Computed values

Formula  Theory  Theoretical intrusion of empty surface bands into the bulk gap [eV]  Theoretical extent of occupied surface states into the band gap [eV]  Theoretical portion of the bandgap spanned by surface states [eV]
InGaO₃ II  a search for surface states (r2SCAN)  0.17  0.57  0.74